We ran DFT-r2SCAN on AlThGeSi (Cmcm, No. 63) and found that its crystallographic density Dx is 7.47 g/cm3, its formation energy ΔEcp relative to the most competing phases is 90 meV/atom, its E_coh is 4.95 eV/atom and its DOS at EF is 0.49 per eV per atom.
We ran r2SCAN+rVV10 on CdPb2TeO6 (R-3, No. 148) and found that its crystallographic density Dx is 8.95 g/cm3, its formation energy ΔEcp relative to the most competing phases is 8 meV/atom and its E_coh is 4.05 eV/atom. Experimentally, CdPb2TeO6 (monoclinic) has a density of 8.932 g/cm³ (calculated from X-ray cell).
We ran DFT-r2SCAN on layered perovskite Nb2LaRbO7 (Imma, No. 74) and found that its crystallographic density Dx is 5.16 g/cm3, its formation energy ΔEcp relative to the most competing phases is 11 meV/atom and its E_coh is 6.50 eV/atom.
We ran DFT-r2SCAN on NaHgF3 (R3c) and found that its crystallographic density Dx is 6.34 g/cm3, its formation energy ΔEcp relative to the most competing phases is 14 meV/atom and its E_coh is 2.97 eV/atom.
We ran r2SCAN+rVV10 on AlCuSiSe4 (I-4, No. 82) and found that its crystallographic density Dx is 4.52 g/cm3, its formation energy ΔEcp relative to the most competing phases is 1 meV/atom and its E_coh is 3.99 eV/atom. In the lab, AlCuSiSe4 (tetragonal) shows a density of 4.23 g/cm³.
We ran DFT-r2SCAN on InRh2Th2 (P4/mbm, No. 127) and found that its crystallographic density Dx is 11.41 g/cm3, its E_coh is 5.96 eV/atom and its DOS at EF is 0.56 per eV per atom.
When NaInF4 (I41/amd) is calculated with DFT-r2SCAN, the crystallographic density Dx is 4.95 g/cm3, the formation energy ΔEcp relative to the most competing phases is 6 meV/atom and the E_coh is 4.03 eV/atom.
We ran DFT-r2SCAN on GaLaSi (I41md, No. 109) and found that its crystallographic density Dx is 5.83 g/cm3, its formation energy ΔEcp relative to the most competing phases is -14 meV/atom, its E_coh is 4.62 eV/atom and its DOS at EF is 0.27 per eV per atom.
We ran r2SCAN+U on cupric dichromate (C2/c, No. 15) and found that its crystallographic density Dx is 3.03 g/cm3 and its formation energy ΔEcp relative to the most competing phases is 10 meV/atom.
We ran r2SCAN+D4 on NbO2F (Pma2) and found that its crystallographic density Dx is 3.99 g/cm3. Experiment gives NbO2F (cubic, Pm-3m) a density of 4 g/cm³ (298 K).
We ran DFT-r2SCAN on NiTmBN (P4/nmm, No. 129) and found that its crystallographic density Dx is 9.61 g/cm3, its formation energy ΔEcp relative to the most competing phases is -17 meV/atom and its DOS at EF is 0.29 per eV per atom.
We ran DFT-r2SCAN on Al2Tc2GeSi (P4mm, No. 99) and found that its crystallographic density Dx is 7.03 g/cm3, its formation energy ΔEcp relative to the most competing phases is 32 meV/atom and its E_coh is 5.24 eV/atom.
We ran DFT-PBE on AlIr2Sr2 (C2/c, No. 15) and found that its crystallographic density Dx is 8.30 g/cm3, its formation energy ΔEcp relative to the most competing phases is 19 meV/atom, its E_coh is 4.73 eV/atom and its DOS at EF is 0.46 per eV per atom.
We ran r2SCAN+rVV10 on SnAl5SrCs (P4/nmm, No. 129) and found that its crystallographic density Dx is 3.76 g/cm3, its formation energy ΔEcp relative to the most competing phases is 33 meV/atom, its E_coh is 3.35 eV/atom and its DOS at EF is 0.23 per eV per atom.
We ran r2SCAN+rVV10 on Cd2BaI6 (Cmmm, No. 65) and found that its crystallographic density Dx is 4.71 g/cm3 and its E_coh is 2.57 eV/atom.
When Al3Ba (I-4m2, No. 119) is calculated with DFT-r2SCAN, the crystallographic density Dx is 3.47 g/cm3, the formation energy ΔEcp relative to the most competing phases is 37 meV/atom, the E_coh is 3.46 eV/atom and the DOS at EF is 0.41 per eV per atom.